[DFT-r2SCAN] SnPd₆Sr₂P [R3̄m, no. 166]: average interband contribution to Im(ε) in the 800–2500 nm range = 26
[DFT-r2SCAN] HfRh5Zn2 [I4/mmm]: plasma energy = 4.04 eV, root mean square (RMS) electron velocity on the Fermi surface = 4.48 ×10⁵ m/s, ρ_0 × λ = 14.4 ×10⁻¹⁶ Ω m², ħω_p,min = 3.57 eV, largest intraband plasma frequency = 4.26 eV, resistivity × MFP along the best axis = 13.6 ×10⁻¹⁶ Ω m²
[r2SCAN+rVV10] TlBaTaS4 [P21/m]: thallium 6s occupation number per atom = 2.0, barycentre of the filled part of the Tl 6s band referenced to the valence band edge E_v = -3.53 eV, thallium 6p occupation number per atom = 0.8, barium 5p occupation number per atom = 6.0, barycentre of the filled part of the Ba 5p band referenced to the valence band edge E_v = -11.77 eV, tantalum 5d occupation number per atom = 3.7
[DFT-r2SCAN] Sc6C2O2N [C2/m]: Sc 3d partial density of states at the Fermi level per eV per Sc atom = 0.36, C 2p partial density of states at the Fermi level per eV per C atom = 0.036, O 2p partial density of states at the Fermi level per eV per O atom = 0.023, N 2p partial density of states at the Fermi level per eV per N atom = 0.017
[DFT-r2SCAN] Ni₄Sc₃Ge₂Si₂ [Immm, no. 71]: average interband contribution to Im(ε) in the 800–2500 nm range = 25
[r2SCAN shifted to the HSE06 gap] gamma-MoNa₂O₄: index of refraction for a-polarized light (589 nm) = 1.80, index of refraction along b at a wavelength of 589 nm = 1.86, refractive index at 589 nm for light polarized along c = 1.79 [lab value: MoNa2O4 (Fd-3m): refractive index 1.714]
[r2SCAN+rVV10] KCs₃Se₄ [Immm, no. 71]: mean atomic volume = 41.6 Å³/atom
[DFT-HSE06] CrRb₂Cl₄ [Cmce, no. 64]: max abs(m) in Cr atomic spheres = 3.46 Bohr magnetons [lab value: CrRb2Cl4 (K2NiF4 type, I4/mmm): ordered moment 3.8 μB (for Cr, 4.3 K, neutron scattering)]